With r2SCAN meta-GGA, we obtain for an O atom (bonded to 2 Ga and 1 Zn; 3.30 Å from the defect) at interstitial H (charge -1; as a hydroxyl; nearest metals Ga at 2.4 Å, Ga at 2.6 Å, Zn at 2.7 Å, Ga at 3.0 Å and Ga at 3.2 Å) in amorphous GaZnO_x (Ga/Zn = 5/1) (remark: not checked against measurements; a learned potential made the glass; metals trap two of the electrons; includes a lasting rearrangement of the glass; without the cell's charged background, about 0.2 eV higher per unit of positive charge; with the core hole its sign may differ) an initial-state O 1s core-level binding energy shift relative to the O average in the defect-free film of -0.36 eV and an O 1s binding energy shift without final-state effects, relative to the same atom in the absence of the defect of -0.03 eV.
Calculations on an In atom (with a share of the trapped electrons; neighbours O at 2.14, 2.15 and 2.21 Å; nearest metal Zn at 2.75 Å; 3.14 Å from the defect) at interstitial H (charge -1; as a hydroxyl; nearest metals Zn at 2.5 Å, Zn at 2.7 Å, In at 2.8 Å, In at 2.8 Å and In at 3.0 Å) in amorphous InZnO_x (In/Zn = 1/1) with r2SCAN meta-GGA (remark: such values missed their lab check, which had only other elements; a learned potential made the glass; it may ionize in a larger cell; metals trap two of the electrons, and in HSE06 such forms are almost never as stable as charge +1) yield a C_Q(¹¹⁵In) of 306 MHz and a η (EFG) of 0.75.
With r2SCAN+rVV10//rev-vdW-DF2, we obtain for the reaction MoCp(CO)2(NO)* + O* → Mo(cyclo[CCHCHCHCH])(CO)2(NO)* + OH* on Mo(110) precovered with 4.6 O per nm² (A = 1.75 nm²) (remark: the same calculation in rev-vdW-DF2 missed its lab check on clean surfaces' barriers; the barrier may be too high, as the path starts above the reactants' lowest state; the clean surface's cell may differ in width) a change in transition-state energy from the clean surface, with both energies relative to the gas of 0.63 eV.
Calculations on an In atom (bonded to 6 O at 2.06 to 2.61 Å) in non-crystalline In–Ga–Zn oxide with [In]:[Ga]:[Zn] = 10:1:1 (quenched sample no. 5, free of defects) with LAK on r2SCAN geometries (remark: such values missed their lab check, which had only other elements; a learned potential made the glass) yield a C_Q(¹¹⁵In) of 250 MHz.
Calculations on a surface O atom (bonded to Ga, and to Zr of the adsorbate; 0.6 Å below the adsorbate-free surface's top heavy atom) beside the adsorbed product of the step O-H* + O-Zr(NMe2)3* → (O)2Zr(NMe2)2* + HNMe2 (earlier: Zr(NMe2)4 binds at O-H and loses NMe2 as HNMe2) on amorphous InGaZnO<sub>4</sub> surface with OH at an areal density of 6.9 nm⁻² (θ = 0.86 nm⁻²) with PBEsol ΔSCF on r2SCAN+rVV10 geometries (remark: its lab check passed, but had no case like this; one small patch, and a learned potential made the glass; the surface is metastable, as it has a lower form; the product may have lower forms) yield a binding energy E<sub>b</sub> of the oxygen 1s level with respect to the vacuum level of the surface without adsorbates (calibrated to one measured line) of 534.43 eV and a XPS chemical shift of O 1s from the substrate component of -0.21 eV.
With LC-ωPBE-D3(BJ)/SMD//B3LYP-D4, we obtain for the breaking of the Si-Ge bond in a cluster model of SiGe, SiH(GeH<sub>3</sub>)(OH)-GeH<sub>3</sub>, on reaction with NH<sub>2</sub>O⁻ in the aqueous phase (3 additional explicit H₂O, etchant at 1 mol L⁻¹, associative reaction path) (remark: this method missed its lab check) a Gibbs energy ΔG of the post-reactive complex relative to the reactants at infinite separation (25 °C) of -81.9 kJ/mol.
With ωB97M-V//r2SCAN+rVV10, we obtain for the etch reaction CdF2(s) + 2 H(Me2amd)(g) → Cd(Me2amd)2(g) + 2 HF(g) (Me2amd = N,N'-dimethylacetamidinate) of solid CdF<sub>2</sub> (Fm-3m) (remark: only r2SCAN+rVV10 has a lab check's verdict) an overall reaction energy per removed atom of 3.06 eV.
Calculations on the elementary step (CH3)2NNH2* → N(CH3)2* + NH2* on Ir(111) at an Cl precoverage of 7.8 nm⁻² (1.03 nm² surface supercell) with optB88-vdW//rev-vdW-DF2 (remark: the same calculation in rev-vdW-DF2 missed its lab check on clean surfaces' barriers; the barrier may be too high, as the path starts above the reactants' lowest state; the saddle has no imaginary mode on a rigid slab; the layer rearranges into a higher form than its reference, and a lower one may exist; the search may have missed a lower arrangement of the layer) yield a transition-state energy relative to the adsorbed reactant of 1.51 eV and a change in transition-state energy from the clean surface, with both energies relative to the gas of 1.74 eV.
With HSE06 hybrid DFT, we obtain for a Tc substitutional on Si (TcSi) in alpha-quartz SiO<sub>2</sub> (charge +1, spin 1, about C2 symmetry, nucleus: O with 1 Si at 1.67 Å and 1 Tc at 1.80 Å, 1.8 Å from the atom with the most spin, mean of 2 alike) a ¹⁷O isotropic hyperfine coupling constant of -7.12 MHz, a ¹⁷O anisotropic HFCC A<sub>aniso</sub> (A∥ = A<sub>iso</sub> + 2A_aniso) of 7.28 MHz, an oxygen-17 quadrupole coupling constant (QCC) of -5.47 MHz, a quadrupole asymmetry parameter of 0.20, a spin density integrated over the atom's Voronoi cell of 0.152 electrons and a s-projected spin magnetization within the atom's PAW sphere of 0.002 electrons.
With DD-RSH-CAM, we obtain for a Pt substitutional on Al (PtAl) in ordered In<sub>0.25</sub>Al<sub>0.75</sub>As (P-43m) (ordered phase of the alloy) an emission bandwidth at 300 K for electron capture by a center of charge 0 of 0.23 eV.
Calculations on an ordered monolayer of the carboxylic acid C11H5F17O2 (R-COOH → RCOO* + ½ H2, R = 1H,1H,2H,2H-perfluorodecyl) on clean (110) facet of NiAl (Γ = 3.46 molecules nm⁻², 2/cell) with optB88-vdW on rev-vdW-DF2 geometries (remark: not checked against measurements) yield a reaction energy per molecule relative to the uncoated surface and gas-phase molecules (negative = favorable) of -2.80 eV.
With RPBE, we obtain for S hopping between interstitial positions in Co (P6<sub>3</sub>/mmc) (FM spin configuration) (remark: not checked against measurements) a migration energy for three-dimensional diffusion excluding zero-point energy of 0.80 eV and a 3D migration energy barrier E<sub>m</sub> with zero-point correction of 0.79 eV.